Simulation summary

Calculations on a neutral Ga-on-P antisite (next to 2 Ga and 2 In) in In2GaP3 (space group I-4m2) (under -1% of biaxial strain in the (001) plane (on the ordered crystal's own axes), 30-atom cell, from the pure elements) with PBEsol yield an E$_{form}$ of 2.2 eV. Calculations on Sn$_{Se}^{×}$ in a sheet of SnSe$_2$ (under +0.5% of biaxial strain in its plane, 36-atom cell, Se-rich) with PBE yield an E$_{form}$ of 1.8 eV. Calculations on V$_{S}^{×}$ in a sheet of WS$_2$ (36-atom cell, S-rich) with PET-OMat-S (machine-learned potential) yield an E$_{form}$ of 3.0 eV. With PBEsol, we obtain for O$_{i}^{×}$ in ZrTaC$_2$ (space group No. 123) (32-atom cell, from the pure elements) an E$_{form}$ of 1.1 eV. With MACE-MPA-0 (machine-learned potential), we obtain for C$_{N}^{×}$ (site 2 of 2) in Ti$_4$CN$_3$ (space group No. 123) (32-atom cell, from the pure elements) an E$_{form}$ of 1.7 eV. With PBE, we obtain for Co$_{Al}^{×}$ in CoAl (space group No. 198) (32-atom cell, Al-rich) an E$_{form}$ of 2.3 eV. Calculations on V$_{Ga}^{×}$ (site 2 of 2) in defect chalcopyrite CdGa$_2$Te$_4$ (35-atom cell, from the pure elements) with SevenNet-0 (machine-learned potential) yield an E$_{form}$ of 1.6 eV. With LDA, we obtain for V$_{Zn}^{×}$ in Zn$_2$SSe (space group No. 115) (under -0.8% of biaxial strain in the (001) plane, 32-atom cell, from the pure elements) (remark: doubtful: it includes the strain energy of another functional's geometry) an E$_{form}$ of 3.6 eV. With PBEsol, we obtain for Cu$_{i}^{×}$ in phenacite-type Ge$_3$N$_4$ (28-atom cell, N-rich) (remark: doubtful: it includes the strain energy of another functional's geometry) an E$_{form}$ of 3.0 eV. With MACE-MPA-0 (machine-learned potential), we obtain for a neutral Ni vacancy in NiSi2 (space group Fm-3m) (24-atom cell, Ni-rich) an E$_{form}$ of 2.3 eV. With PBEsol, we obtain for Si$_{Ge}^{×}$ (site 3 of 4) in Ge$_2$Si$_5$ (space group No. 44) (28-atom cell, Si-rich) an E$_{form}$ of 0.0 eV. Calculations on V$_{Ni}^{×}$ in skutterudite NiP$_3$ (32-atom cell, Ni-rich) with LDA (remark: doubtful: it includes the strain energy of another functional's geometry) yield an E$_{form}$ of 3.0 eV. With vdW-DF-cx, we obtain for V$_{Se}^{×}$ (site 3 of 3) in Mo$_2$Se$_3$Te (space group No. 156) (under -1.5% of biaxial strain in the (0001) plane, 24-atom cell, from the pure elements) (remark: doubtful: it includes the strain energy of another functional's geometry) an E$_{form}$ of 2.9 eV. With PBEsol, we obtain for Zr$_{Se}^{×}$ in ZrTaSe$_2$Te$_2$ (space group No. 10) (24-atom cell, from the pure elements) an E$_{form}$ of 1.8 eV. Calculations on V$_{In}^{×}$ (site 1 of 2) in InGaP$_2$ (space group No. 156) (32-atom cell, from the pure elements) with AM05 (remark: doubtful: it includes the strain energy of another functional's geometry) yield an E$_{form}$ of 3.2 eV. With rev-vdW-DF2, we obtain for V$_{Te}^{×}$ (site 1 of 3) in W$_3$MoSe$_5$Te$_3$ (space group No. 156) (36-atom cell, from the pure elements) an E$_{form}$ of 1.9 eV. With PET-OMAD-S (machine-learned potential), we obtain for Na$_{i}^{×}$ in Na$_5$Cd$_2$As$_3$ (space group No. 139) (30-atom cell, from the pure elements) an E$_{form}$ of 0.1 eV. With PBE, we obtain for a neutral Ir vacancy in IrO2 (space group P42/mnm) (24-atom cell, Ir-rich) an E$_{form}$ of 2.8 eV. With PBE, we obtain for V$_{As}^{×}$ (next to 1 Ga and 3 In) in CuPt-ordered InGaAs$_2$ (28-atom cell, from the pure elements) (remark: doubtful: it includes the strain energy of another functional's geometry) an E$_{form}$ of 1.5 eV. With LDA, we obtain for Mo$_{Nb}^{×}$ in NbMo$_2$S$_3$Se$_3$ (space group No. 156) (36-atom cell, from the pure elements) (remark: doubtful: it includes the strain energy of another functional's geometry) an E$_{form}$ of 0.5 eV. With revPBE+D3(BJ), we obtain for V$_{O}^{×}$ in stishovite (SiO$_2$) (space group No. 136) (24-atom cell, O-rich) (remark: doubtful: it includes the strain energy of another functional's geometry) an E$_{form}$ of 6.5 eV. With PBE+D3, we obtain for V$_{Sn}^{×}$ (site 6 of 7) in Sn$_7$Si (space group No. 156) (32-atom cell, Si-rich) (remark: doubtful) an E$_{form}$ of 1.5 eV. With LDA, we obtain for a neutral Li interstitial in wurtzite MgO (space group P63mc) (48-atom cell, O-rich) (remark: doubtful: it includes the strain energy of another functional's geometry) an E$_{form}$ of 1.3 eV. Calculations on Hg$_{Zn}^{×}$ (site 1 of 6) in HgZn$_3$S$_4$ (space group No. 156) (48-atom cell, from the pure elements) with PET-OMat-S (machine-learned potential) yield an E$_{form}$ of 1.4 eV.